Calculated properties

| Crystal | Case | Theory | Remark | (2−/1−) thermodynamic transition level above the valence band edge [eV] | (2−/1−) thermodynamic transition level below the conduction band edge [eV] |
|---|---|---|---|---|---|
| rhombohedral SmOF | C replacing O (C$_\text{O}$) | r2SCAN with HSE06 band edges | further charges may be stable; 4f levels left out | 4.04 | 2.20 |